{"compound": "Mn₃Cr₅Co₄Ge₄ (manganese chromium cobalt germanide)", "space_group": "P4̄3m, No. 215", "method": "LDA (VWN)", "remark": "doubtful: it includes the strain energy of another functional's geometry", "mixing energy relative to Cr₂CoGe and Mn₂CoGe in the F4̄3m structure [meV/atom]": -20.14}